First-principles data

With r2SCAN+rVV10, we obtain for the etch step (*Ge)(*Si)(*SiCl)GeCl + HCl(g) → (*Ge)(*SiCl)GeCl2 + *SiH (HCl breaking the Ge-Si back bond) on dimerized Si0.5Ge0.5(100)-(2×1) with all dimer atoms singly capped by chlorine (at the Ge that starts bonded to Cl at 2.16, Si at 2.41, Si at 2.47 and Ge at 2.44 Å, whose 2.41 Å bond breaks, 1.22 nm² cell) (remark: one random arrangement of the alloy; other bonds change too; the product probably lies well above its usual form) a length of the newly formed Ge–Cl bond in the product of 2.18 angstrom and a length of the newly formed Si–H bond in the product of 1.51 angstrom.